DFT results

| Formula | Symmetry | Functional | Result |
|---|---|---|---|
| YGa5Al | P4/mmm | DFT (r2SCAN) | absorption cross section per unit volume of a small sphere in water from 400 to 700 nm 6.9 μm²/μm³; absorption cross section per unit volume of a small sphere in water from 700 to 1350 nm 2.2 μm²/μm³ |
| SrAg12 | I4/mmm | DFT (r2SCAN) | mean Bader effective charge Q_B of Sr 1.44 e; mean Bader effective charge Q_B of Ag -0.12 e |
| Ca3Au2Ge | Cmmm | hybrid DFT (HSE06) | computed energy band gap 0.0 eV |
| reppiaite (Mn5V2O8(OH)4) | - | r2SCAN+U | occupation n_3d per Mn atom 5.1; occupied Mn 3d band center relative to the valence band maximum -2.78 eV; occupation n_3d per V atom 2.9; occupied V 3d band center relative to the valence band maximum -4.78 eV; occupation n_2p per O atom 5.0; occupied O 2p band center relative to the valence band maximum -4.23 eV |
| YRhInGa4 | P4/mmm | DFT (r2SCAN) | ρλ along the worst axis 25.7 ×10⁻¹⁶ Ω m² |
| BaMg5Sn2 | Immm | DFT (r2SCAN) | Mg–Sn nearest-neighbor distance 2.87 angstrom; Ba–Sn nearest-neighbor distance 3.59 angstrom |
| BaCaAg17 | R3m | DFT (r2SCAN) | ρλ along the worst axis 21.5 ×10⁻¹⁶ Ω m² |
| Zr6MoZn | I4/mmm | DFT (r2SCAN) | λ_dip (reflectance) 460 nm; reflectance at the dip 53 % |
| Ag2GaAl | C2/c | DFT (r2SCAN) | bare conduction-electron plasma energy E_p 6.92 eV; lowest principal unscreened plasma frequency 6.65 eV; ħω of the lowest plasmon 11.34 eV; plasmonic FOM (−Re ε/Im ε) at 633 nm 0.72; absorptance averaged over the solar spectrum in the opaque limit 25 %; fraction of daylight transmitted by a 10-nm-thick film 15 % |
| Zr3Ir2Pd | Cmmm | DFT (r2SCAN) | Zr–Ir nearest-neighbor distance 2.83 angstrom; Zr–Pd nearest-neighbor distance 2.87 angstrom |
| La4Pt2Au3 | P-3m1 | DFT (r2SCAN) | E_f -1.0 eV per atom |
| FeVO3 | P21/c | r2SCAN+U | largest local spin moment inside an integration sphere 3.35 Bohr magnetons; energy by which the best altermagnetic configuration is favored over the best non-altermagnetic one -4.8 meV per magnetic atom |
| Ce2SbBr2 | P-3m1 | r2SCAN+rVV10 | E_f -1.7 eV per atom |
| V2RuIr5 | Amm2 | DFT (r2SCAN) | density of states at the Fermi energy including spin-orbit interaction 0.49 per eV per atom; binding energy per atom relative to free atoms (SOC included) 6.42 eV per atom |
| U4PuO10 | R-3m | r2SCAN+U | DOS at the Fermi level 0.18 per eV per atom |
| LaCu2GaSi | I4mm | DFT (r2SCAN) | E_f -0.6 eV per atom |